Calculated properties

crystal	space group	system	method	remark	substitution energy E$_{sub}$ [eV]
SnSi$_{5}$C$_{6}$	Cm	B$_{\mathrm{C}}$ defect (site 4 of 6), 1 in 12	PBE	-	1.63
CsKAgScCl$_{6}$	F$\bar{4}$3m	Hg$_{\mathrm{Ag}}$ defect, 1 in 4	LDA	doubtful: it includes the strain energy of another functional's geometry	1.12